{"formula": "gaseous VCl3(OtBu)", "case": "name: (tert-butoxo)trichlorovanadium", "xc": "B2GP-PLYP-D3(BJ)//ωB97X-D3(BJ)", "remark": "not checked against measurements", "vertical IP [eV]": 7.60, "adiabatic IP [eV]": 7.41, "vertical electron affinity EA_v [eV]": 2.27, "EA (adiabatic) [eV]": 2.92, "VDE (anion) [eV]": 3.36}
{"formula": "gaseous NiCl2(OMe2)", "case": "name: dichloro(dimethyl ether)nickel", "xc": "r2SCAN-D4//ωB97X-D3(BJ)", "remark": "not checked against measurements; this method's vertical and adiabatic electronic energies are in an impossible order, so at least one is poor", "vertical IP [eV]": 9.40}
{"formula": "gaseous TeH(NiPr2)", "case": "name: (diisopropylamido)hydridotellurium", "xc": "r2SCAN-D4//ωB97X-D3(BJ)", "remark": "not checked against measurements", "vertical IP [eV]": 7.77, "EA (adiabatic, anion made up of loosely associated fragments) [eV]": 1.03, "anion VDE (anion is a weakly bound complex of fragments) [eV]": 2.27}
{"formula": "gaseous InCl2(hfac)", "case": "name: dichloro(hexafluoroacetylacetonato)indium", "xc": "PBE0-D3(BJ)//ωB97X-D3(BJ)", "remark": "not checked against measurements", "vertical IP [eV]": 10.45, "adiabatic IP [eV]": 9.79, "vertical electron affinity EA_v [eV]": 2.03, "EA (adiabatic) [eV]": 2.65, "VDE (anion) [eV]": 3.23}
{"formula": "gaseous NbCl5(NHMe2)", "case": "name: pentachloro(dimethylamine)niobium", "xc": "B2GP-PLYP-D3(BJ)//ωB97X-D3(BJ)", "remark": "not checked against measurements", "vertical IP [eV]": 10.42, "IP_ad (cation is a complex of weakly interacting fragments) [eV]": 8.88, "vertical electron affinity EA_v [eV]": 2.38, "EA (adiabatic) [eV]": 2.75, "VDE (anion) [eV]": 2.94}
{"formula": "gaseous ScCp2(SH)", "case": "name: bis(cyclopentadienyl)(sulfanyl)scandium", "xc": "ωB97M-V//ωB97X-D3(BJ)", "remark": "not checked against measurements", "vertical IP [eV]": 8.51, "adiabatic IP [eV]": 7.90, "vertical electron affinity EA_v [eV]": 0.32, "EA (adiabatic) [eV]": 0.60, "VDE (anion) [eV]": 0.61}
{"formula": "gaseous Fe(acac)3", "case": "name: tris(acetylacetonato)iron", "xc": "r2SCAN-D4//ωB97X-D3(BJ)", "remark": "not checked against measurements; an electronic state is unsure", "vertical IP [eV]": 7.23}
{"formula": "gaseous YH(OiPr)2", "case": "name: hydridodiisopropoxoyttrium", "xc": "B2GP-PLYP-D3(BJ)//ωB97X-D3(BJ)", "remark": "not checked against measurements", "vertical IP [eV]": 8.61, "ionization energy (adiabatic, cation rearranged) [eV]": 7.03, "vertical electron affinity EA_v [eV]": 0.28, "EA (adiabatic) [eV]": 0.57, "VDE (anion) [eV]": 0.73}
{"formula": "gaseous SeCl(OtBu)", "case": "name: (tert-butoxo)chloroselenium", "xc": "ωB97M-V//ωB97X-D3(BJ)", "remark": "not checked against measurements", "vertical IP [eV]": 8.67, "EA (adiabatic) [eV]": 1.67, "VDE (anion) [eV]": 3.52}
{"formula": "gaseous MoF5(hmds)", "case": "name: (bis(trimethylsilyl)amido)pentafluoromolybdenum", "xc": "B2GP-PLYP-D3(BJ)//ωB97X-D3(BJ)", "remark": "not checked against measurements", "vertical IP [eV]": 10.32, "vertical electron affinity EA_v [eV]": 2.65, "EA (adiabatic) [eV]": 3.35, "VDE (anion) [eV]": 3.73}
{"formula": "gaseous YEt2(OH)", "case": "name: diethyl(hydroxo)yttrium", "xc": "ωB97M-V//ωB97X-D3(BJ)", "remark": "not checked against measurements", "vertical IP [eV]": 7.86, "ionization energy (adiabatic, cation rearranged) [eV]": 7.05, "adiabatic electron affinity (rearranged anion) [eV]": 0.31, "vertical detachment energy of the rearranged anion [eV]": 0.65}
{"formula": "gaseous Co(EtCp)F", "case": "name: (ethylcyclopentadienyl)fluorocobalt", "xc": "ωB97M-V//ωB97X-D3(BJ)", "remark": "not checked against measurements; spin-contaminated", "vertical IP [eV]": 8.38}
{"formula": "gaseous P(NEtMe)2(OH)", "case": "name: bis(ethylmethylamino)(hydroxy)phosphine", "xc": "PBE0-D3(BJ)//ωB97X-D3(BJ)", "remark": "not checked against measurements", "vertical IP [eV]": 7.52, "adiabatic IP [eV]": 6.94}
{"formula": "gaseous LaEt3", "case": "name: triethyllanthanum", "xc": "r2SCAN-D4//ωB97X-D3(BJ)", "remark": "not checked against measurements", "vertical IP [eV]": 6.94, "adiabatic IP [eV]": 6.40, "EA (adiabatic) [eV]": 0.19, "VDE (anion) [eV]": 0.59}
{"formula": "gaseous TaF4(NiPr2)", "case": "name: (diisopropylamido)tetrafluorotantalum", "xc": "r2SCAN-D4//ωB97X-D3(BJ)", "remark": "not checked against measurements", "vertical IP [eV]": 9.15, "vertical electron affinity EA_v [eV]": 0.26, "EA (adiabatic) [eV]": 0.52, "VDE (anion) [eV]": 1.26}
{"formula": "gaseous Se(NHMe)(NEtMe)", "case": "name: (ethylmethylamido)(methylamido)selenium", "xc": "CCSD(T)//ωB97X-D3(BJ)", "remark": "not checked against measurements", "vertical IP [eV]": 8.28}
{"formula": "gaseous Ti(C5Me5)H3", "case": "name: trihydrido(pentamethylcyclopentadienyl)titanium", "xc": "B2GP-PLYP-D3(BJ)//ωB97X-D3(BJ)", "remark": "not checked against measurements", "vertical IP [eV]": 8.53, "ionization energy (adiabatic, cation rearranged) [eV]": 7.33, "vertical electron affinity EA_v [eV]": 0.32, "EA (adiabatic) [eV]": 0.78, "VDE (anion) [eV]": 0.99}
{"formula": "gaseous BMe2(SiMe3)", "case": "name: dimethyl(trimethylsilyl)borane", "xc": "PBE0-D3(BJ)//ωB97X-D3(BJ)", "remark": "not checked against measurements", "vertical IP [eV]": 8.63, "adiabatic IP [eV]": 7.72}
{"formula": "gaseous SiEt3Cl", "case": "name: chlorotriethylsilane", "xc": "CCSD(T)//ωB97X-D3(BJ)", "remark": "not checked against measurements", "vertical IP [eV]": 10.08, "adiabatic IP [eV]": 9.19}
{"formula": "gaseous InCl3(OMe2)", "case": "name: trichloro(dimethyl ether)indium", "xc": "CCSD(T)//ωB97X-D3(BJ)", "remark": "not checked against measurements", "vertical IP [eV]": 11.21, "adiabatic IP [eV]": 10.21, "vertical electron affinity EA_v [eV]": 0.18, "EA (adiabatic) [eV]": 1.46, "VDE (anion) [eV]": 2.70}
{"formula": "gaseous La(NH2)(NEtMe)2", "case": "name: amidobis(ethylmethylamido)lanthanum", "xc": "PBE0-D3(BJ)//ωB97X-D3(BJ)", "remark": "not checked against measurements", "vertical IP [eV]": 6.70, "adiabatic IP [eV]": 6.36, "vertical electron affinity EA_v [eV]": 0.25, "EA (adiabatic) [eV]": 0.36, "VDE (anion) [eV]": 0.51}
{"formula": "gaseous V(SMe)4", "case": "name: tetrakis(methanethiolato)vanadium", "xc": "B2GP-PLYP-D3(BJ)//ωB97X-D3(BJ)", "remark": "not checked against measurements; the double hybrid and the other functionals disagree", "vertical IP [eV]": 6.83, "adiabatic IP [eV]": 6.41}
{"formula": "gaseous Ti(NEt2)4", "case": "name: tetrakis(diethylamido)titanium", "xc": "ωB97M-V//ωB97X-D3(BJ)", "remark": "not checked against measurements", "vertical IP [eV]": 7.18, "adiabatic IP [eV]": 6.64, "EA (adiabatic) [eV]": 0.70, "VDE (anion) [eV]": 1.16}
{"formula": "gaseous BMe2(dmae)", "case": "name: (2-dimethylaminoethoxy)dimethylborane", "xc": "CCSD(T)//ωB97X-D3(BJ)", "remark": "not checked against measurements", "vertical IP [eV]": 8.74, "IP_ad (cation is a complex of weakly interacting fragments) [eV]": 7.71}
{"formula": "gaseous Sn(hmds)(OH)", "case": "name: (bis(trimethylsilyl)amido)(hydroxo)tin", "xc": "B2GP-PLYP-D3(BJ)//ωB97X-D3(BJ)", "remark": "not checked against measurements", "vertical IP [eV]": 8.56, "adiabatic IP [eV]": 7.85, "vertical electron affinity EA_v [eV]": 0.38, "EA (adiabatic) [eV]": 0.82, "VDE (anion) [eV]": 1.25}
{"formula": "gaseous BH2(NiPr2)", "case": "name: (diisopropylamino)borane", "xc": "CCSD(T)//ωB97X-D3(BJ)", "vertical IP [eV]": 9.22}
{"formula": "gaseous Nb(vinyl)Cl4", "case": "name: tetrachloro(vinyl)niobium", "xc": "CCSD(T)//ωB97X-D3(BJ)", "remark": "not checked against measurements", "vertical IP [eV]": 10.35, "ionization energy (adiabatic, cation rearranged) [eV]": 8.56, "vertical electron affinity EA_v [eV]": 2.44, "EA (adiabatic) [eV]": 2.86, "VDE (anion) [eV]": 3.07}
{"formula": "gaseous Cr(CO)5(NH3)", "case": "name: amminepentacarbonylchromium", "xc": "r2SCAN-D4//ωB97X-D3(BJ)", "remark": "not checked against measurements; the double hybrid and the other functionals disagree", "vertical IP [eV]": 7.77, "adiabatic IP [eV]": 7.61}
{"formula": "gaseous Hdmamp", "case": "name: 1-dimethylamino-2-methyl-2-propanol", "xc": "CCSD(T)//ωB97X-D3(BJ)", "vertical IP [eV]": 8.60, "adiabatic IP [eV]": 7.53}
{"formula": "gaseous SiMe3(nBu)", "case": "name: butyltrimethylsilane", "xc": "CCSD(T)//ωB97X-D3(BJ)", "remark": "not checked against measurements", "vertical IP [eV]": 9.84, "adiabatic IP [eV]": 8.83}